Calculated properties

Q: What does vdW-DF-C09 give for a neutral Cu vacancy (site 3 of 3) in Rh3Cu5 [R-3m] (32-atom cell, Rh-rich) (remark: doubtful: it includes the strain energy of another functional's geometry)?
A: The E_form is 1.81 eV.

Task: estimate the DFT (PBEsol) result for Ge_Al[0] in hexagonal AlBaGe [P-6m2, No. 187] (24 atoms per supercell, pure elements as reference).
Answer: E_form -0.08 eV

Task: estimate the vdW-DF2 result for V_Al[0] (site 4 of 7) in monoclinic Al7P4As3 [Cm, No. 8] (42 atoms per supercell, pure elements as reference) (remark: doubtful: it includes the strain energy of another functional's geometry).
Answer: E_form 4.95 eV

Task: estimate the DFT (r2SCAN) result for He_i[0] in orthorhombic GaK [Pnma, No. 62] (Ga-rich environment, 32 atoms per supercell).
Answer: E_form 0.28 eV